DFT results

Y16TaMo15O48 (P-1), (1-10) surface; r²SCAN+U; surface energy 1.5 J/m^2
wurtzite BeO (P63mc); derived from a search for surface states (r²SCAN) (remark: may differ on a face or cut of like energy); bulk bandgap retention at the surface with a semilocal functional 76 %
Zn₇P₁₀ (No. 43); r²SCAN+rVV10; calculated energy gap 1.7 eV
CaB₂O₄ (No. 60); r²SCAN; ρ_calc 2.71 g/cm^3; energy above the convex hull of competing phases 22 meV atom⁻¹; cohesive energy Ec 6.60 eV/atom; vs measured: density 2.7 g/cm³ (orthorhombic)